Calculated properties

GaN (P63mc), ordered alloy with Sc on 1 of 2 Ga sites, wurtzite structure, neutral GaScN2 cell of symmetry P3m1, Sc fills whole (0001) planes, in tension along [0001], other stresses relaxed by r²SCAN -> smallest scandium–nitrogen separation at maximum stress between atoms that were neighbours at zero strain 2.05 Å, d_max(Sc–N) at peak stress over pairs that are neighbors at zero strain 2.53 Å, smallest gallium–nitrogen separation at maximum stress between atoms that were neighbours at zero strain 1.99 Å, d_max(Ga–N) at peak stress over pairs that are neighbors at zero strain 2.24 Å